{"formula": "α-cristobalite SiO2(101) surface with 4.9 single silanol groups per nm²", "case": "C atom (in a molecule with no bond to the surface; bonded to 4 C; one of 2 alike) of intact adsorbed 2,2,6,6-tetramethyl-3,5-heptanedione (enol), areal coverage of 0.61 per square nanometer", "xc": "HSE06 ΔSCF on r²SCAN+rVV10 geometries", "remark": "not checked against measurements", "core-level C 1s binding-energy shift (relative to C bonded to 4 C in gaseous Hthd, a mean over 2 such atoms) [eV]": 0.20}
{"formula": "bare m-HfO2(-111) surface", "case": "C atom (bonded to H, 2 C and Pt; one of 4 alike) of intact adsorbed Pt(MeCp)Me3, areal coverage of 0.76 per square nanometer", "xc": "r²SCAN ΔSCF on r²SCAN+rVV10 geometries", "remark": "not checked against measurements", "core-level C 1s binding-energy shift (relative to C bonded to H, 2 C and Pt in gaseous Pt(MeCp)Me3, a mean over 4 such atoms) [eV]": -0.02, "initial-state part of the C 1s shift (relative to C bonded to H, 2 C and Pt in gaseous Pt(MeCp)Me3, a mean over 4 such atoms) [eV]": 0.84, "final-state (screening) part of the C 1s shift (relative to C bonded to H, 2 C and Pt in gaseous Pt(MeCp)Me3, a mean over 4 such atoms) [eV]": -0.86}